SOGGA run on SnWMoSe3S3 (Cm) (remark: doubtful: it includes the strain energy of another functional's geometry) finished: energy relative to the composition-weighted average of SnWMoS6 and SnWMoSe6 in their Cm forms = 4.173 meV per atom